Calculated properties

| Formula | Symmetry | Functional | Result |
|---|---|---|---|
| ZnSc₃C₄ | #71 | PBE | density 4.37 g/cm³; energy above competing phases 41 meV/atom; cohesive energy 5.95 eV/atom; states at Fermi level 0.26 per eV per atom |
| MgKSb | #129 | r2SCAN | density 3.21 g/cm³; energy above competing phases -125 meV/atom; cohesive energy 2.45 eV/atom |
| InZrRh₂ | #225 | a learned potential, harmonic, on a structure that the potential relaxed and DFT didn't | lowest optical phonon at Γ (negative if imaginary) by a learned potential 138 cm⁻¹; highest phonon at Γ without the LO shift by a learned potential 197 cm⁻¹; lowest phonon among the waves that double the cell (negative if imaginary) by a learned potential 94 cm⁻¹; most imaginary phonon (negative, or 0 if there is none) by a learned potential -26 cm⁻¹; top of the phonon spectrum by a learned potential 219 cm⁻¹ |
| FeYSi | #129 | r²SCAN, from the Fermi surface | mean plasma frequency 2.24 eV |